At the r²SCAN+rVV10 level, ReMoS3Se in P3m1 (remark: doubtful: it includes the strain energy of another functional's geometry) shows a ΔHf of -0.65 eV/atom.
At the PET-OMat-S (machine-learned potential) level, Ru6GeAs in R-3m shows a ΔHf of 0.19 eV/atom.